DFT results

1. CoNi<sub>2</sub>Pd<sub>4</sub>Sb [P4/mmm, No. 123]: PBEsol theoretical band gap 0.00 eV
2. Mg<sub>3</sub>RhCu<sub>2</sub> (10-10) surface [P-3m1, No. 164], t<sub>film</sub> = 7.6 Å: r²SCAN+D3(BJ)-ATM surface energy per unit area 1.47 J/m2
3. CrSnO2 [P63/mmc], Al substituting for Cr, 1 in 8: PBEsol average DOS within approximately ±0.4 eV of the Fermi level 0.195 states/eV per atom, spin polarization P close to the Fermi level 40.73 %, total spin magnetic moment of the cell 20.46 Bohr magnetons, maximum site-projected spin moment 2.545 Bohr magnetons
4. Ti5Ni6Al [Immm]: r²SCAN E<sub>form</sub> -0.43 eV per atom
5. YMnNiGe2 [I-4m2], (100) surface, 6.0 Å film: HSE06 work function Φ 4.02 eV
6. La<sub>3</sub>PtCu [C2/m, No. 12]: r²SCAN theoretical band gap 0.00 eV
7. NbTi<sub>5</sub>C<sub>6</sub> [P-3m1, No. 164], neutral C monovacancy (site 1 of 3), 48 atoms per supercell: SG4 average DOS within approximately ±0.4 eV of the Fermi level 0.260 states/eV per atom
8. TaCu3 [P4/mmm], neutral Cu vacancy (8-fold site), 32-atom cell, Cu-rich: PBEsol E<sub>f</sub> 1.08 eV
9. Ta<sub>2</sub>NbO<sub>6</sub> [P4<sub>2</sub>/mnm, No. 136], neutral Ta monovacancy, 36-atom supercell, referenced to the pure elements: r²SCAN E<sub>f</sub> 1.79 eV
10. Zr<sub>2</sub>Cr<sub>3</sub>Si [P6<sub>3</sub>/mmc, No. 194], Mn replacing Cr, site fraction 1/18: LDA average DOS within approximately ±0.4 eV of the Fermi level 0.883 states/eV per atom
11. ferric chloride (FeCl<sub>3</sub>) [P1, No. 1]: optB86b-vdW+U maximum site-projected spin moment 3.976 Bohr magnetons [expt.: FeCl3 (rhombohedral): ordered moment 4.3 μB (for Fe, neutron diffraction)]
12. Mn [P63/mmc], (0001) surface, 4.0 Å film: HSE06 average DOS within approximately ±0.2 eV of the Fermi level 0.807 states/eV per atom
13. zirconium titanate (ZrTiO<sub>4</sub>) [P-42<sub>1</sub>m, No. 113], (100) facet, t<sub>film</sub> = 11.8 Å: rigid-ion Morse (force field) surface energy per unit area 2.12 J/m2
14. Y<sub>3</sub>Se<sub>2</sub> [R-3m, No. 166], neutral Y monovacancy (3-fold site), 35 atoms per supercell: r²SCAN avg. 1NN radial relaxation around the defect (+ outward, − inward) -0.029 Å, largest displacement of a host atom 0.117 Å
15. CuHg<sub>2</sub>AlS<sub>4</sub> [I-4, No. 82]: HSE06 theoretical band gap 1.43 eV
16. Zn<sub>2</sub>SeTe [Cm, No. 8]: r²SCAN E<sub>form</sub> -0.69 eV per atom
17. Sr<sub>5</sub>Ga<sub>2</sub>Bi [Fmmm, No. 69], Si replacing Ga, site fraction 1/8: HSE06 substitution energy -0.35 eV
18. Li<sub>2</sub>CuPS<sub>4</sub> [Aem2, No. 39]: r²SCAN E<sub>form</sub> -0.87 eV per atom
19. Co2GaGe2 [P-3m1], (0001) surface, 18.9 Å film: rMS-RPBEl average DOS within approximately ±0.2 eV of the Fermi level 0.379 states/eV per atom
20. stannite-type copper cadmium tin selenide: PBE0 theoretical maximum bandgap in the neighbourhood of the Fermi energy 1.313 eV, theoretical energy separation between the highest filled and lowest empty states 1.313 eV [expt.: band gap 0.94 eV (stannite, 300 K, direct, average or recommended value)]
21. Ba<sub>2</sub>ZnSn (110) surface [Fm-3m, No. 225], t<sub>film</sub> = 11.6 Å: HSE06 (remark: doubtful: it includes the strain energy of another functional's geometry) surface energy per unit area 0.46 J/m2
22. Ga<sub>5</sub>AlN<sub>4</sub>P<sub>2</sub> [P3, No. 143], neutral P monovacancy (next to 4 Ga), 36 atoms per supercell: r²SCAN theoretical maximum bandgap in the neighbourhood of the Fermi energy 1.032 eV, theoretical energy separation between the highest filled and lowest empty states 0.000 eV
23. Hf<sub>3</sub>Zr<sub>2</sub>S<sub>8</sub>Te<sub>2</sub>, nanosheet: r²SCAN+SOC ionization energy 5.31 eV
24. TiSnS<sub>3</sub>Se (110) surface [Imm2, No. 44], t<sub>film</sub> = 10.1 Å: r²SCAN+SOC (remark: doubtful: it includes the strain energy of another functional's geometry) surface energy per unit area 0.39 J/m2
25. InGa<sub>3</sub>BNP<sub>4</sub> [Cm, No. 8]: PBEsol E<sub>form</sub> -0.21 eV per atom
26. dihafnium selenide (Hf<sub>2</sub>Se) [P6<sub>3</sub>/mmc, No. 194], (0001) facet, t<sub>film</sub> = 12.2 Å: optB88-vdW average DOS within approximately ±0.2 eV of the Fermi level 1.302 states/eV per atom
27. VS<sub>2</sub>N<sub>3</sub>Br<sub>2</sub> [P-1, No. 2]: r²SCAN+D3(BJ) a-axis length 5.934 Å, cell length b 7.375 Å, c-axis lattice parameter 8.014 Å
28. Al<sub>6</sub>P<sub>3</sub>As<sub>2</sub>Sb [Cm, No. 8], neutral As-on-P antisite (site 1 of 3), 36 atoms per supercell: HSE06 theoretical maximum bandgap in the neighbourhood of the Fermi energy 1.461 eV, theoretical energy separation between the highest filled and lowest empty states 1.461 eV
29. CaPdAuAg (100) surface [I-4m2, No. 119], t<sub>film</sub> = 4.2 Å: r²SCAN surface energy per unit area 0.89 J/m2
30. GaAlP<sub>2</sub> [C2, No. 5], In replacing Al (site 2 of 4), site fraction 1/8: r²SCAN a-axis length 7.773 Å, cell length b 21.93 Å, c-axis lattice parameter 5.497 Å, mean dopant–neighbour distance over the 4 closest atoms 2.509 Å, relative variation of the volume per atom 1.407 %
31. Ru2Co3 [C2/m], (100) surface, 7.2 Å film: r²SCAN+rVV10 net magnetization 1.69 μB/atom
32. NbV2C2 [R-3m], (11-20) surface, 10.5 Å film: vdW-DF2 work function Φ 4.19 eV